First-principles data

intermetallic Co2Pt (100) (space group Pnma), 5.1 Å slab; MEAM (force field) (remark: doubtful: this method may have relaxed the cell to another structure than the given one); surface energy 2.75 J/m²
AsPd2Ru2Sb (space group P-4m2); optB88-vdW; density of states within about 0.4 eV of the Fermi level 0.634 states/eV per atom
YMn2Al2C (yttrium manganese aluminum carbide) (space group P4/mmm); DFT-HSE06 (remark: doubtful: the cell isn't fully relaxed); density of states within about 0.4 eV of the Fermi level 0.272 states/eV per atom; spin polarisation near the Fermi level 11.45 %; largest spin moment on one atom 2.931 μB
Mg2AgGaS4 (space group I-42m), (100) surface, 11.4 Å film; DFT-PBEsol; surface energy 0.87 J/m²
HfNi6Ge6 (hafnium nickel germanide) (space group P6/mmm), (10-11) surface, 7.6 Å slab; DFT-PBEsol; work function 4.73 eV
Ca3IrAl3Si2, (10-10) film, about 12 Å thick (on the ordered crystal's own axes); DFT-HSE06; density of states within about 0.2 eV of the Fermi level 0.468 states/eV per atom
Bi2IInS4 (010) (space group C2/m), 5.9 Å slab; DFT-PBEsol; ionization potential 5.52 eV
intermetallic Pt5Pd4 (space group Immm); DFT-PBEsol; density of states within about 0.2 eV of the Fermi level 1.929 states/eV per atom